First-principles data

crystal & space group & method & remark & ΔHf [eV/atom] & measured \\
\hline
NbSnS2Se2 & P-6m2 & r2SCAN+D3(BJ) & - & -0.63 & - \\
perovskite Ti3AlC & - & DFT-LDA & - & -0.65 & - \\
orthorhombic IrAgIn2 & Pmmm & HSE & doubtful: it includes the strain energy of another functional's geometry & -0.08 & - \\
trigonal Ga7AlN4P4 & P3m1 & PET-OMat-S (machine-learned potential) & - & -0.30 & - \\
trigonal LaSc2NO2 & P-3m1 & MACE-MPA-0 (machine-learned potential) & - & -2.68 & - \\
tetragonal PtAl & P4/nmm & PET-OMAD-S (machine-learned potential) & - & -0.94 & PtAl (P213): formation enthalpy = -47.95 kcal/mol (298 K) \\
tetragonal LiSr2NS & P4/mmm & WC & - & -1.19 & - \\
orthorhombic Sr2HfSe4 & Pbam & AM05 & doubtful: it includes the strain energy of another functional's geometry & -1.68 & - \\
tetragonal Cs2SrMnI2Br4 & I4/mmm & MACE-MPA-0 (machine-learned potential) & - & -1.67 & - \\
orthorhombic Hf2NbAlC4 & Pmmm & HSE & - & -0.54 & - \\
orthorhombic Zn3Hg3SeTe5 & Pmm2 & PET-OMat-S+D3(BJ) (machine-learned potential) & - & -0.25 & - \\
cubic ZrTi3Ag4In4 & P-43m & SG4 & - & 0.06 & - \\
rhombohedral ordered GaAs0.8Sb0.2 & R3m & SevenNet-0 (machine-learned potential) & - & -0.29 & - \\
rhombohedral In3Ga2P4Sb & R3m & r²SCAN & - & -0.30 & - \\
monoclinic In2Ga4TeS3Se2 & Cm & rVV10 & - & -0.53 & - \\
Ba2Rh2Al & R-3m & HSE & - & -0.61 & - \\
rhombohedral Sc4Ir2Au & R-3m & MACE-MPA-0 (machine-learned potential) & - & -0.84 & - \\
TiNb3S8 & C2/m & DFT-LDA & - & -1.47 & - \\
tetragonal Pt3Cu & I4/mmm & MACE-MPA-0 (machine-learned potential) & - & -0.09 & - \\
orthorhombic Ca2BiInS5 & Cmc2_1 & GGA-PBEsol & - & -1.21 & - \\
orthorhombic Si2CGe & Fmm2 & HSE & doubtful: it includes the strain energy of another functional's geometry & 0.37 & - \\
L12 Ag3Mg & Pm-3m & RPA@r2SCAN & - & -0.13 & - \\
Al3PAs2 & P63mc & r²SCAN & - & -0.66 & - \\
monoclinic BeMg2CdTe4 & Cm & r2SCAN-L & - & -0.70 & - \\